DFT results

r2SCAN+rVV10//rev-vdW-DF2 gives Al(CH3)2Cl2* → Al(CH3)Cl2* + CH3* on Al-terminated Al3Ti(110) (remark: this method puts whole depositions too far uphill) a reaction energy relative to isolated adsorbed species, without coadsorbate interactions of -0.37 eV.
r2SCAN+rVV10 predicts that the reaction Ga* + Cl* + Hacac(g) → Ga(acac)* + HCl(g) at a top Ga atom (originally bonded to 3 N and 2 Cl) on GaN(0001), with three Cl for every four top Ga atoms (in-plane supercell area: 1.05 nm2) (remark: not checked against measurements; the polar slab has an unscreened field) has a reaction energy of the ligand's uptake of -0.15 eV.
rev-vdW-DF2 gives the band of the Si-H stretch of SiH3 bonded to Si (one mode per cell) at the reacting site after the step SiH4(g) → SiH3* + H* (at the two atoms of one dimer (bare Si and bare Si)) on clean Si0.5Ge0.5(001)-2×1 (slab model with a cell area of 2.5 nm²) (remark: the product may have lower forms) a mean bond length ⟨r⟩ of the stretching bonds of 1.498 Å.
DD-PBE0 on HSE06 geometries predicts that an oxygen vacancy defect complexed with an oxygen vacancy defect in cubic yttrium(III) oxide [#206] (charge -1, spin 1/2, about C2 symmetry, nucleus: Y with 4 O at 2.31 to 2.34 Å, with the most spin) has a net unpaired spin inside the atomic Voronoi polyhedron of 0.325 electrons.